DFT results

ordered Cs0.5K0.5SbS0.5Se1.5 (space group No. 1), -2.25% (001) biaxial strain by r²SCAN -> computed minimum direct band gap 1.903 eV
CuIn2AsSe2 (space group I-4m2), -3% biaxial strain in the (001) plane by r²SCAN -> lattice strain Δd/d0 of the (001) planes 3.723 %
sodium lithium oxide NaLi5O6 (space group No. 8) by r²SCAN -> E_form -1.43 eV per atom
sodium silver fluoride Na2AgF3 (space group No. 71) by r²SCAN (remark: without LO-TO splitting) -> highest optical phonon frequency at Γ 304 1/cm
rhombohedral GeTe, +0.5% (0001) biaxial strain by PET-MAD-S 1.6 (machine-learned potential) -> Tr(κL)/3 at 300 K 3.934 W/(m K), phonon thermal conductivity κph in the plane normal to c at 300 K 4.634 W/(m K), c-axis lattice thermal conductivity at 300 K 2.535 W/(m K), κl,avg (300 K, no isotope scattering) 4.066 W/(m K) [expt.: GeTe (rhombohedral, R3m): thermal conductivity 3.37 W/(m K) (polycrystal, 7.8e+20 carriers per cm³, 298 K, lattice part); unstrained GeTe (R3m): thermal conductivity 5.9 W/(m K), thermal conductivity 4.4 W/(m K)]
intermetallic AuAgCu2 (space group No. 139) by EAM (force field) -> volume 14.6 Å^3/atom
ordered Ge0.5Si0.5O2 (space group No. 65), -1% (001) biaxial strain by HSE -> computed band gap 5.42 eV
HgZnSe2 (space group P3m1) by PET-OMAD-S (machine-learned potential) -> compression modulus 55 GPa
aluminum tungsten oxide Al6WO12 (space group No. 148) by r2SCAN+D3(BJ) (remark: doubtful) -> electron band mass 6.55 m_e
intermetallic Ru2Al3 (space group No. 164) by AM05 (remark: without LO-TO splitting) -> highest optical phonon frequency at Γ 376 1/cm
S2SeY2 (space group No. 71) by optB88-vdW -> E_form -2.30 eV per atom
rhodium aluminum boride Rh2AlB2 (space group No. 139) by r²SCAN -> electron-phonon resistivity at 300 K 36.5 μΩ cm
rock-salt MgSe (space group Fm-3m), -1% uniaxial strain along [111] by HSE (remark: without LO-TO splitting) -> highest optical phonon frequency at Γ 186 1/cm
intermetallic LaLuZrGa2 (space group No. 119), at 8 GPa by r²SCAN -> lowest optical-branch frequency at the BZ center (negative for an imaginary mode) 84.37 1/cm
Pt2AgB (space group Cmmm) by HSE12s -> computed band gap 0.00 eV
intermetallic Ti2W2Ru (space group No. 139) by DFT-LDA (remark: doubtful: it includes the strain energy of another functional's geometry) -> E_form -0.39 eV per atom